DFT results

Compound; Space group; System; Method; Remark; γ_surf [J/m²]
CsNa2VS4(100); #121; -; r²SCAN; -; 0.3
Ge2NbOF7(100); #7; -; r2SCAN+rVV10; perhaps lowered by a distortion; 0.4
ZrWMo(211); #74; -; GGA-PBEsol; -; 3.0
CaGa2Te4; I-4; (211) surface; r²SCAN; -; 0.3
Gd8AgGa7O24; P21/c; (10-2) surface; r²SCAN; -; 1.2
α′-P4Se3(101); #62; -; r2SCAN+rVV10; -; 0.2
Zn5Ga16Sn3SbAs23(10-1); #1; -; r²SCAN; -; 0.8
SnGe7(210); #215; -; r²SCAN; -; 1.0